First-principles data

Task: estimate the r²SCAN result for (C3H3N3)2(I2) (space group P-1, #2).
Answer: net spin moment 0.00 Bohr magnetons per atom

Task: estimate the r²SCAN result for CrSiP2 (space group C2, #5).
Answer: volume per atom 19.2 Å³/atom

Q: What does r²SCAN+D4 give for ThNBr (space group P4/nmm, #129)?
A: The volume per atom is 21.5 Å³/atom.

Q: What does PBEsol against the same mixture give for Ni2Ta6C3S6 (space group P-3m1, #164) (compare: mixture)?
A: The PBEsol decomposition energy ΔE_decomp (compound minus competing-phase mixture) is -13 meV atom⁻¹.